First-principles data

Within HSE06, extra C atom at an interstitial site near the amorphous HfO$_2$/amorphous InGaZn$_4$O$_7$ interface (4.5 Å into the amorphous InGaZn4O7 from interface 2, bonded to 3 O at charge +4, bonded to 1 Ga + 2 O at charge +2) (remark: one site in one model; one charge is only metastable; the glass itself may hold the carrier; includes a wider rearrangement of the stack; the defect moves or rebonds away from this site; not converged with the cell's size; this method missed its lab check) is found to have a (+4/+3) charge transition level above the VBM of amorphous InGaZn$_4$O$_7$ of 2.64 eV, a CTL (+4/+3) depth below the a-InGaZn$_4$O$_7$ CBM of -0.16 eV, a (+4/+3) charge transition level above the VBM of amorphous HfO$_2$ of 2.67 eV and a CTL (+4/+3) depth below the a-HfO$_2$ CBM of 2.89 eV.